Computed values

Crystal & Case & Method & Remark & IR intensity per cell with the field normal to the surface [km/mol] \\
\hline
α-cristobalite SiO2(101) slab bearing 4.9 single silanols (≡Si-OH) per square nanometer of surface & band of the bend of CH bonded to two C and Hf (mixed with the C-C stretch of CH bonded to two C and Hf; the highest in wavenumber of 5 such; 2 modes per cell) at the reacting site before the step O-Hf(C5H5)(OH)2* + H2O → O-Hf(OH)3* + CpH (earlier: HfCp(NMe2)3 binds at O-H and loses NMe2 as HNMe2, then H2O replaces the grafted group's NMe2 with OH, releasing HNMe2 (twice)), cell covering 1.6 square nanometres & GGA-PBEsol & not checked against measurements & 0.8 \\